formula; system; method; remark; smallest-magnitude principal value of the ²⁷Al hyperfine tensor [MHz]; intermediate-magnitude principal value of the ²⁷Al hyperfine tensor [MHz]; ²⁷Al principal hyperfine constant Aii (largest in magnitude) [MHz]
w-aluminum nitride; B(Al)–Mg(Al) complex, charge 0, spin 1/2, about Cs symmetry, nucleus: Al with 4 N at 1.87 to 1.90 Å, 1.9 Å from the atom with the most spin; hybrid DFT (HSE06); the isotropic part lacks core polarization; -22.4; -26.3; -27.0